{"formula": "cubic CaSiO3 perovskite", "sg": "Pm-3m", "case": "V substituting for Si, 1 in 8", "xc": "HLE16", "total spin magnetic moment of the cell [Bohr magnetons]": 1, "max. atomic spin moment m_s [Bohr magnetons]": 1.260}
{"formula": "Ba₂PdCuAl₆", "sg": "R-3m, rhombohedral", "case": "neutral copper monovacancy (V(Cu)), 40-atom supercell", "xc": "TASK", "average DOS within approximately ±0.4 eV of the Fermi level [states/eV per atom]": 0.265}
{"formula": "LaIrIn2", "sg": "Cmcm", "case": "(001) surface, 8.1 Å film", "xc": "HSE06", "work function [eV]": 3.7}
{"formula": "D019 Ti₃Sn", "sg": "P6₃/mmc, hexagonal", "case": "gallium-for-tin substitution (Ga(Sn)), substitution level 1/6", "xc": "HSE06", "average DOS within approximately ±0.4 eV of the Fermi level [states/eV per atom]": 0.704}
{"formula": "La5CSe4", "sg": "I4", "xc": "HSE06", "average DOS within approximately ±0.4 eV of the Fermi level [states/eV per atom]": 0.378}
{"formula": "Pd₅Ni₂(100) surface", "sg": "I4/mmm, tetragonal", "case": "4.0 Å slab", "xc": "r2SCAN+SOC", "remark": "doubtful: it includes the strain energy of another functional's geometry", "surface energy σ [J/m^2]": 1.9}
{"formula": "Co6GaAl5", "sg": "Cmmm", "case": "neutral Co vacancy (next to 6 Al and 2 Ga), 36-atom cell", "xc": "HSE06", "remark": "doubtful: the average over energy may be far from the value at the Fermi level itself, and can even change the other way", "average DOS within approximately ±0.4 eV of the Fermi level [states/eV per atom]": 0.195}
{"formula": "Ti₄Co₇Ge₆", "sg": "Im-3m, cubic", "case": "aluminum-for-cobalt substitution (Al(Co)) (6-fold site), substitution level 1/14", "xc": "r2SCAN", "average DOS within approximately ±0.4 eV of the Fermi level [states/eV per atom]": 0.767}
{"formula": "SrPt2In3", "sg": "Cmcm", "case": "(110) surface, 20.2 Å film", "xc": "HSE06", "computed band gap [eV]": 0.0}
{"formula": "spinel MgTi₂O₄", "xc": "r2SCAN", "average DOS within approximately ±0.4 eV of the Fermi level [states/eV per atom]": 0.442, "spin polarisation in the vicinity of the Fermi level [%]": 76.99, "max. atomic spin moment m_s [Bohr magnetons]": 0.702}
{"formula": "Sc₈C₅", "sg": "C2/m, monoclinic", "case": "neutral scandium monovacancy (V(Sc)) (site 3 of 3), 26-atom supercell", "xc": "LDA", "average DOS within approximately ±0.4 eV of the Fermi level [states/eV per atom]": 0.479}
{"formula": "Y₄SeS₂(11-20) surface", "sg": "R-3m, rhombohedral", "case": "9.6 Å slab", "xc": "HSE06", "average DOS within approximately ±0.2 eV of the Fermi level [states/eV per atom]": 0.567}
{"formula": "CaZnP(110) surface", "sg": "C2/m, monoclinic", "case": "3.7 Å slab", "xc": "r2SCAN", "valence band maximum below the vacuum level [eV]": 4.3}
{"formula": "orthorhombic zinc tin nitride(100) surface", "sg": "Pna2₁, orthorhombic", "case": "8.8 Å slab", "xc": "LAK", "remark": "doubtful: it includes the strain energy of another functional's geometry", "surface energy σ [J/m^2]": 1.6}
{"formula": "TiCoAl", "sg": "Cmcm", "case": "neutral Ti-on-Al antisite, 36-atom cell, from the pure elements", "xc": "BEEF-vdW", "remark": "doubtful: it includes the strain energy of another functional's geometry", "ΔE_f [eV]": 0.9}
{"formula": "Fe₁₃Ge₃", "sg": "Pm-3m, cubic", "case": "zinc-for-germanium substitution (Zn(Ge)), substitution level 1/6", "xc": "PBEsol", "energy of substitution [eV]": 0.9}